Simulation summary

- orthorhombic Al2In3N2Sb3 (#44): PBE D_calc 5.521 g/cm^3, mean NN distance 2.434 angstrom, cell parameter a 4.001 angstrom, length of lattice vector b 4.131 angstrom, cell length c 28.81 angstrom, N-site bond length averaged over the 4 nearest neighbours 2.215 angstrom
- tetragonal AuCs2AsI6 (#123), 67% unlike-species pairs, P4/mmm ordering: PBEsol D_calc 5.710 g/cm^3, mean NN distance 3.097 angstrom
- trigonal Al3NiCoCu (#156): PBE D_calc 5.886 g/cm^3, mean NN distance 2.486 angstrom, cell parameter a 4.100 angstrom, cell length c 5.078 angstrom, Cu-site bond length averaged over the 8 nearest neighbours 2.527 angstrom
- trigonal MgB2Cl8 (#164): PBE+D3(BJ) D_calc 2.012 g/cm^3, mean NN distance 1.910 angstrom, cell parameter a 6.446 angstrom, cell length c 7.558 angstrom, average first-shell bond length around the Cl site 1.864 angstrom
- orthorhombic ordered Sn0.25Ge0.75S (#65): PBEsol D_calc 4.800 g/cm^3, mean NN distance 2.684 angstrom, cell parameter a 7.706 angstrom, length of lattice vector b 10.88 angstrom, cell length c 3.838 angstrom, S-site bond length averaged over the 6 nearest neighbours 2.720 angstrom
- rhombohedral sodium antimonite (NaSbO2) (#166): PBEsol D_calc 5.178 g/cm^3, mean NN distance 2.386 angstrom, cell parameter a 3.417 angstrom, cell length c 16.82 angstrom, Sb-site bond length averaged over the 6 nearest neighbours 2.351 angstrom
- monoclinic PbCdO2 (#11): PBE+D3(BJ) D_calc 7.681 g/cm^3, mean NN distance 2.229 angstrom, cell parameter a 5.424 angstrom, length of lattice vector b 3.955 angstrom, cell length c 7.119 angstrom, conventional unit-cell parameter β 95.36 °
- cubic RuHfSn2O6 (#225): PBEsol D_calc 7.981 g/cm^3, mean NN distance 2.136 angstrom, cell parameter a 7.990 angstrom, Ru-site bond length averaged over the 6 nearest neighbours 1.952 angstrom
- rhombohedral CSi4 (#166): PBE D_calc 2.557 g/cm^3, mean NN distance 2.092 angstrom, cell parameter a 3.537 angstrom, cell length c 44.72 angstrom, C-site bond length averaged over the 4 nearest neighbours 2.065 angstrom
- GaAlPSb (R3m): PBE D_calc 4.065 g/cm^3, mean NN distance 2.469 angstrom, cell parameter a 4.158 angstrom, cell length c 20.42 angstrom, P-site bond length averaged over the 4 nearest neighbours 2.473 angstrom
- monoclinic Pd3IrGeSi3 (#6): PBEsol D_calc 9.402 g/cm^3, mean NN distance 2.419 angstrom, cell parameter a 5.563 angstrom, length of lattice vector b 3.471 angstrom, cell length c 6.113 angstrom, conventional unit-cell parameter β 90.10 °
- tetragonal HfZnCu2Se4 (#121): r2SCAN D_calc 6.222 g/cm^3, mean NN distance 2.443 angstrom, cell parameter a 5.716 angstrom, cell length c 11.22 angstrom, Hf-site bond length averaged over the 4 nearest neighbours 2.528 angstrom
- hexagonal VLiNI (#187): PBE+D3(BJ) (remark: doubtful) D_calc 5.984 g/cm^3, mean NN distance 2.267 angstrom, cell parameter a 3.154 angstrom, cell length c 12.80 angstrom, I-site bond length averaged over the 3 nearest neighbours 2.661 angstrom
- monoclinic Ti2SiN4 (#9): PBEsol D_calc 3.901 g/cm^3, mean NN distance 1.795 angstrom, cell parameter a 7.384 angstrom, length of lattice vector b 9.105 angstrom, cell length c 5.739 angstrom, conventional unit-cell parameter β 127.5 °
- rhombohedral RuLaCa2O6 (#148): r2SCAN D_calc 4.913 g/cm^3, mean NN distance 2.084 angstrom, cell parameter a 5.920 angstrom, cell length c 13.90 angstrom, Ca-site bond length averaged over the 6 nearest neighbours 2.421 angstrom
- cubic TiS2 (Fd-3m): PBEsol D_calc 3.351 g/cm^3, mean NN distance 2.405 angstrom, cell parameter a 9.612 angstrom, Ti-site bond length averaged over the 6 nearest neighbours 2.405 angstrom [experiment: TiS2 (P-3m1): density = 3.22 g/cm³ (293 K)]
- hexagonal tungsten carbide: PBEsol D_calc 15.81 g/cm^3, mean NN distance 2.191 angstrom, cell parameter a 2.898 angstrom, cell length c 2.828 angstrom, W-site bond length averaged over the 6 nearest neighbours 2.191 angstrom [experiment: density = 15.5 g/cm³ (ceramic, typical value), a = 2.91, c = 2.84 Å (hexagonal)]
- CuGaO2 (P3m1): PBE D_calc 5.463 g/cm^3, mean NN distance 1.925 angstrom, cell parameter a 3.246 angstrom, cell length c 5.506 angstrom, Cu-site bond length averaged over the 4 nearest neighbours 2.079 angstrom [experiment: CuGaO2 (R-3m): density = 6.034 g/cm³ (X-ray)]
- rhombohedral Al4Ga3P7 (#160), 14% unlike-species pairs, R3m ordering: r2SCAN D_calc 3.100 g/cm^3, mean NN distance 2.366 angstrom, cell parameter a 3.866 angstrom, cell length c 66.28 angstrom
- monoclinic AsSb3 (#8): rVV10 D_calc 5.862 g/cm^3, mean NN distance 2.780 angstrom, cell parameter a 12.14 angstrom, length of lattice vector b 4.228 angstrom, cell length c 4.866 angstrom, conventional unit-cell parameter β 92.71 °
- rhombohedral MoNbTa2C4 (#160): PBE D_calc 11.27 g/cm^3, mean NN distance 2.219 angstrom, cell parameter a 3.151 angstrom, cell length c 30.79 angstrom, Ta-site bond length averaged over the 6 nearest neighbours 2.231 angstrom
- NiAs-type vanadium monosulfide: PBEsol D_calc 5.403 g/cm^3, mean NN distance 2.353 angstrom, cell parameter a 3.119 angstrom, cell length c 6.054 angstrom, V-site bond length averaged over the 6 nearest neighbours 2.353 angstrom [experiment: density = 4.89 g/cm³ (hexagonal, theoretical density), a = 3.36, c = 5.81 Å (NiAs type, composition may deviate from nominal)]
- hexagonal VWP2I2 (#187): rev-vdW-DF2 D_calc 6.962 g/cm^3, mean NN distance 2.590 angstrom, cell parameter a 3.491 angstrom, cell length c 12.44 angstrom, V-site bond length averaged over the 6 nearest neighbours 2.335 angstrom
- monoclinic ordered CdSe0.25Te0.75 (#9): PBEsol D_calc 5.792 g/cm^3, mean NN distance 2.727 angstrom, cell parameter a 9.027 angstrom, length of lattice vector b 15.66 angstrom, cell length c 8.664 angstrom, conventional unit-cell parameter β 121.4 °